compound  symmetry  case  functional  remark  result
Ir(111)-(2×2)-O (θ = 1/4, fcc sites)  -  N atom (bonded to 2 C and Ta; N-C 1.45 to 1.46 Å, N-Ta 2.04 Å; one of 2 alike) of intact adsorbed Ta(NMe2)5, surface concentration Γ = 0.98 nm⁻²  PBEsol ΔSCF on r²SCAN+rVV10 geometries  not checked against measurements; at best metastable, as a reacted form is lower; the hole is probably overscreened in this small cell  core-level N 1s binding-energy shift (relative to N bonded to 2 C and Ta in gaseous Ta(NMe2)5, 1.45, 1.45 and 2.04 Å from its heavy neighbours, after adding the adsorbate-free surface's work function) 0.64 eV
amorphous In-Ga oxide (In:Ga = 3:1)  -  O atom (bonded to 3 Ga; 2.64 Å from the defect) at an O vacancy holding two H (charge 0; as two H on metals; the missing O was bonded to 1 In and 2 Ga; nearest metals Ga at 1.8 Å, In at 2.2 Å, Ga at 2.5 Å, Ga at 2.9 Å and Ga at 3.5 Å)  LAK on r²SCAN geometries  such values missed their lab check; a learned potential made the glass  ¹⁷O NMR quadrupolar coupling parameter C_Q 5.71 MHz
In-Ga-Zn oxide (amorphous, 1:1:2 metal atomic ratio)  -  O atom (bonded to 1 In, 1 Ga and 1 Zn; 2.75 Å from the defect) at an O vacancy holding two H (charge +2; as one H on metal and a hydroxyl; the missing O was bonded to 1 In, 1 Ga and 2 Zn; nearest metals In at 2.0 Å, Zn at 2.2 Å, Zn at 2.4 Å, Ga at 2.6 Å and Zn at 3.5 Å)  r²SCAN  such values missed their lab check; a learned potential made the glass; includes a lasting rearrangement of the glass; the sign means little, as η is near 1  ¹⁷O NMR quadrupolar coupling parameter C_Q 3.35 MHz; electric field gradient asymmetry parameter 0.99
BCC W asymmetric tilt GB (Σ3, GB planes (111̄)/(1̄1̄5), tilt axis [11̄0])  -  -  r²SCAN  -  site-to-nucleus distance of the largest interstitial site 2.14 Å
amorphous InGaZnO4 (cooled at 3 K/ps)  -  O atom (neighbours Ga at 1.84 Å (which has 4 O), Ga at 1.87 Å (4 O), Zn at 1.97 Å (4 O)), defect-free, quenched sample 4, 1 eV broadening, energy scale calibrated to ZnO's measured peak  r²SCAN with a full core hole  such values missed their lab check; a learned potential made the glass  O K-edge onset energy (σ = 0.25 Mb) 532.62 eV; absorption-weighted mean photon energy ⟨E⟩ at the O K edge from 528 to 548 eV 538.60 eV; O K-edge XAS peak position (only peak) 535.2 eV
4H-SiC (space group P6₃mc) in which Te replaces 2.78% of the Si atoms (1.3×10²¹ cm⁻³)  -  dopants: neutral and periodic, site: quasi-cubic, neighbors: 4 C, lattice: undoped r2SCAN, site symmetry: m, SOC: off  HSE06 on r²SCAN geometries  not checked against measurements  theoretical E_C − E_V of the undoped host 3.137 eV
HfSiO4  I41/amd  F on O's site next to a vacancy of O, in the lowest form on its migration path  r²SCAN  a rival form or path lies close; not checked against measurements  lowest principal value of the elastic dipole tensor for q = +1, E_F = E_VBM (positive = expansive) -8.8 eV; second-largest principal value of the elastic dipole tensor P_ij at q = +1 with the Fermi level at the valence band edge (positive sign for expansion) -3.6 eV; maximum eigenvalue of the elastic dipole tensor P_ij for q = +1 and E_F = E_VBM (positive = expansive) -0.3 eV
fragmentation of vapor-phase ZnCl(O₂CH) on electron capture into a structurally rearranged Zn(O₂CH)⁻ ion and a neutral chlorine atom  -  -  ωB97M-V//ωB97X-D3(BJ)  not checked against measurements  thermodynamic threshold energy at 0 K 2.45 eV